DFT results

[SevenNet-0 (machine-learned potential)] MnCuCoAl in F-43m, #216: longitudinal speed of sound in a polycrystal = 4.773 km/s, transverse speed of sound in a polycrystal = 2.032 km/s, elastic Debye temperature = 298.5 K
[DFT-HSE06] Nb₂W₃Mo₄ in P-3m1, #164: density of states within about 0.2 eV of the Fermi level = 0.302 states/eV per atom
[DFT-HSE06] AuCoS₂ in P2/c, #13: formation energy = -0.40 eV per atom
[DFT-r2SCAN] Zr₂NiSi₃ in P6₃/mmc, #194: formation energy = -0.69 eV per atom
[DFT-r2SCAN] ScTaPt₄Ga₂ in P-6m2, #187, 6 GPa: volume = 16.2 Å³ per atom
[DFT-HSE06] Pt₃TeSe₃S₂ in Cm, #8, under biaxial strain of -3% in the (010) plane: density of states within about 0.2 eV of the Fermi level = 0.091 states/eV per atom
[DFT-PBEsol] TiNbSn₂As₂ in P4mm, #99, under biaxial strain of +3% in the (001) plane: volume = 20.3 Å³ per atom
[DFT-PBEsol] Ga₅AlN₄P₂ in R3, #146: electron effective mass = 0.14 electron masses